Q: What does DFT (LDA) give for HfTiNi3W [R3m]?
A: The D(E) averaged from about 0.4 eV below to about 0.4 eV above EF is 1.190 states/eV per atom.

Q: What does LDA+SOC give for Zr2WN3 [C2/m]?
A: The D(E) averaged from about 0.4 eV below to about 0.4 eV above EF is 0.382 states/eV per atom.

Task: estimate the optB88-vdW result for AgInSeTe [#1].
Answer: D(E) averaged from about 0.4 eV below to about 0.4 eV above EF 0.397 states/eV per atom

Task: estimate the DFT-PBEsol result for IrPb2 [Fm-3m].
Answer: D(E) averaged from about 0.4 eV below to about 0.4 eV above EF 0.465 states/eV per atom and highest Gamma-point phonon wavenumber of the calculated cell 129.3 cm-1